First-principles data

- cubic BaF2 (space group Fm-3m), Mn on Ba's site: r2SCAN with HSE06 band edges number of unpaired electrons per defect of charge +3 2, number of unpaired electrons per defect of charge +2 3, number of unpaired electrons per defect of charge +1 4, number of unpaired electrons per defect of charge 0 5, number of unpaired electrons per defect of charge -1 4, number of unpaired electrons per defect of charge -2 5
- AgCu2PSe4 (space group I-42m), (101) surface, ending in half a plane of Ag over Se: DFT (r2SCAN) isotropic part of the surface stress tensor (positive for tension) -0.6 N/m
- Be2SeS (space group I-42d), Se vacancy: r2SCAN with HSE06 band edges (remark: further charges may be stable) FWHM at 300 K of the luminescence from hole capture by a centre of charge +1 0.56 eV
- neodymium platinum antimonide Nd3Pt7Sb4 (space group C2/m), (001) slab, top layer Pt, then NdPt and, on the other side, top layer Pt, then Sb: DFT (r2SCAN) average surface energy of the two slab faces 1.08 J/m², average tensile surface stress (τ11 + τ22)/2 0.7 N/m
- ilmenite-type SnTiO3(0001), top layer Sn, then 3 O, from the bulk band edges: hybrid DFT (HSE06) electron affinity 2.91 eV
- luzonite Ga0.75Al0.25As(110) (space group P-43m), top layer GaAlAs2, then Ga2As2, from the bulk band edges: hybrid DFT (HSE06) electron affinity 3.75 eV
- Fe-Ni compound FeNi3 (space group Pmmn), neutral iron monovacancy (V_{Fe}), at the Fe-rich extreme: DFT (r2SCAN) defect formation enthalpy ΔHf 2.30 eV
- kesterite-type SnZnCu2Se4: DFT (r2SCAN) Fermi-level density of states g(EF) in the presence of SOC 0.009 per eV per atom
- cubic Sc2O3 (space group Ia-3), O vacancy: r2SCAN with HSE06 band edges FWHM at 300 K of the luminescence from hole capture by a centre of charge +1 0.69 eV
- Zn0.633Mg0.367O (space group P63mc), random alloy: hybrid DFT (HSE06) calculated band-gap energy 3.37 eV
- ordered AgInSe0.5S1.5(110) (space group C2), top layer S, then In and, on the other side, top layer Ag, then S: r2SCAN+rVV10 average surface energy of the two slab faces 0.54 J/m², average tensile surface stress (τ11 + τ22)/2 -0.1 N/m
- Dy-Cu-Au compound DyCu4Au (space group F-43m), (111) slab, top layer 3 Cu, then Au and, on the other side, top layer Dy, then Cu: DFT (r2SCAN) average surface energy of the two slab faces 1.53 J/m², average tensile surface stress (τ11 + τ22)/2 1.8 N/m
- tantalum molybdenum oxide TaMo2O6 (space group P42nm), (100) slab, top layer 3 O, then TaMo2: r2SCAN+U specific surface energy 1.43 J/m²
- BaSr2GaO4F (space group I4/mcm), Sr vacancy: DD-RSH-CAM (+/−) transition level above the valence band 1.75 eV, (+/−) transition level below the conduction band 5.67 eV, (−/2−) double acceptor level above the valence band 2.48 eV, (−/2−) double acceptor level below the conduction band 4.95 eV
- 2H-WSe2, molybdenum–vacancy complex (Mo_{W}–V_{Se}): DFT (r2SCAN) lowest energy found relative to the nearest-neighbour configuration for defects 4.14 Å apart in charge state 0 -0.01 eV, lowest energy found relative to the nearest-neighbour configuration for defects 4.81 Å apart in charge state 0 -0.03 eV, lowest energy found relative to the nearest-neighbour configuration for defects 5.28 Å apart in charge state 0 -0.05 eV
- barium niobium oxide BaNb2O4 (space group Pbcm), oxygen-site nitrogen (N_{O}), Wyckoff position 8e at (0.01, 0.15, 0.5): hybrid DFT (HSE06) (0/−) acceptor level above the valence band 0.04 eV, (0/−) acceptor level below the conduction band 1.42 eV
- dolomite-type BaTi(BO3)2 (space group R-3), F on O's site, in the growth that favours it most: r2SCAN with HSE06 band edges (remark: further charges may be stable; The perfect crystal gains by a distortion that a defect or a carrier set off in another calculation, so it is probably unstable at 0 K, and these numbers are for the undistorted form) formation energy with the Fermi level at midgap -0.22 eV
- monoclinic NaSbS2, antimony-on-sulfur antisite defect (Sb_{S}), growth conditions giving the lowest defect formation energy: r2SCAN with HSE06 band edges formation energy with the Fermi level at midgap 1.40 eV
- TeO2 (space group Fdd2), tellurium-site tin (Sn_{Te}): DD-RSH-CAM (remark: further charges may be stable) (0/−) acceptor level above the valence band 3.12 eV, (0/−) acceptor level below the conduction band 2.37 eV, (−/2−) double acceptor level above the valence band 3.17 eV, (−/2−) double acceptor level below the conduction band 2.32 eV
- C13H12Cl2N4OPb (space group P-1): r2SCAN+rVV10 ionization potential (IP) of the isolated layer 5.54 eV, single-layer electron affinity 3.28 eV, monolayer thickness between outermost atomic centers 10.50 angstrom, interlayer spacing in the crystal 7.85 angstrom, minimum interlayer atom–atom distance 2.27 angstrom
- aluminum titanium oxide AlTi2O5 (space group Cmcm), (023) slab, top layer O, then 2 O: DFT (r2SCAN) specific surface energy 0.95 J/m²
- silver tantalum sulfide AgTaS3 (space group Cmcm), (011) slab, top layer S, then S: DFT (r2SCAN) specific surface energy 0.30 J/m²
- CuAlS2 (space group P-4m2), Mg on Cu's site, in the growth that favours it most: r2SCAN with HSE06 band edges (remark: further charges may be stable) formation energy with the Fermi level at midgap 0.92 eV
- huntite-type LaFe3B4O12(11-23), top layer 3 O, then B, from the bulk band edges: hybrid DFT (HSE06) ionisation energy 7.48 eV